Ta_Sn in Ba₂SnTiO₆ (Fm3̄m) (1 in 4) was studied in PET-OMat-S (machine-learned potential), where its substitutional energy equals -4.54 eV.
Within DFT (r2SCAN), the (110) surface of HfMoN2O2 (C2/m) (11.2 Å film) is found to have a CBM depth below vacuum of 4.46 eV.
Within PBE+D3, Al_Te⁰ in AgAlSeTe (I2₁2₁2₁) (32-atom cell) (remark: doubtful: the moment doesn't fit the electron count, so bands are partly filled on this k-mesh) is found to have a net spin magnetisation per cell of 0.778 μ_B and a largest single-site spin moment (m_max) of 0.248 μ_B.
TiSnO₄ (I4̄m2) was studied in AM05, where its cell volume per atom equals 13.0 Å^3/atom.
Within DFT (PBE), the (11-20) surface of Mg2SSe (P3m1) (4.1 Å film) is found to have a mean NN distance of 2.452 angstrom, a slab thickness d between the centres of the outermost atoms of 2.591 angstrom and a shortest nearest-neighbor distance of 2.340 angstrom.
Within RPBE, hcp Ca (P6₃/mmc) is found to have a computed electronic band gap of 0.00 eV. In experiments on Ca (fcc, Fm-3m), the band gap is 0 eV (a metal, no gap).
Within DFT (PBE), alpha-WB (I41/amd) is found to have an electronic density of states near the Fermi level (within about 0.2 eV) of 0.309 states/eV per atom.
Within DFT (r2SCAN), Cᵢ⁰ in CSi₃ (P3m1) (36-atom cell) is found to have an electronic density of states near the Fermi level (within about 0.4 eV) of 0.162 states/eV per atom.